When a two-dimensional structure of monoclinic vanadium ditelluride in C2/m (1 layer) is calculated with rVV10, the formation energy per atom is -0.12 eV atom⁻¹.
We ran DFT-PBEsol on TaNaN2 in I-42d and found that its formation energy per atom is -0.93 eV atom⁻¹.
We ran DFT-HSE06 on CoCuLaP2 in I-4m2 (remark: doubtful: it includes the strain energy of another functional's geometry) and found that its formation energy per atom is -0.74 eV atom⁻¹.
We ran vdW-DF-cx on Au4Cu in I4/m (remark: doubtful: it includes the strain energy of another functional's geometry) and found that its formation energy per atom is 0.01 eV atom⁻¹.
When Sr2BaO3 in Immm is calculated with r2SCAN+D4, the formation energy per atom is -2.92 eV atom⁻¹.
We ran DFT-HSE06 on Al4InP5 in I-4 and found that its formation energy per atom is -0.65 eV atom⁻¹.
When AgMg2Sr in Cmcm is calculated with DFT-r2SCAN, the formation energy per atom is -0.21 eV atom⁻¹.
When AuPt in Cmmm is calculated with DFT-PBEsol, the formation energy per atom is 0.05 eV atom⁻¹.
When Zn3Ni4Ge in I4/mmm is calculated with DFT (LDA) (remark: doubtful: it includes the strain energy of another functional's geometry), the formation energy per atom is -0.32 eV atom⁻¹.
When Zn6Mg2Cs2AsP5 in Fmm2 is calculated with r2SCAN-L (remark: doubtful: it includes the strain energy of another functional's geometry), the formation energy per atom is -0.49 eV atom⁻¹.
We ran LAK on BaSrOsRhO6 in R3 and found that its formation energy per atom is -2.07 eV atom⁻¹.
When Co2MoNbSi2 in Pmn2_1 is calculated with PET-OMat-S (machine-learned potential), the formation energy per atom is -0.62 eV atom⁻¹.
We ran DFT-r2SCAN on Cu2Rb3CsAs2 in Pm and found that its formation energy per atom is -0.42 eV atom⁻¹.
We ran TM on a two-dimensional structure of ScGeTe3 in P2_1/m (1 layer) (remark: doubtful: it includes the strain energy of another functional's geometry) and found that its formation energy per atom is -0.58 eV atom⁻¹.
When SnHgCu2Se2S2 in Fmm2 is calculated with DFT (LDA) (remark: doubtful: it includes the strain energy of another functional's geometry), the formation energy per atom is -0.31 eV atom⁻¹.
When a two-dimensional structure of TaZr2Se6 in C2/m (1 layer) is calculated with SevenNet-l3i5 (machine-learned potential) (remark: doubtful: it includes the strain energy of another functional's geometry), the formation energy per atom is -1.13 eV atom⁻¹.